DFT results

Task: estimate the r²SCAN with HSE06 band edges result for an interstitial copper atom in alpha-Al2O3 in R-3c.
Answer: luminescence band width at 300 K for capture of an electron by the defect with charge +2 0.86 eV